According to DFT-r2SCAN, monoclinic MgPd₆As₂ (C2/m) has a resistivity times mean free path along worst axis of 16.6 ×10⁻¹⁶ Ω m².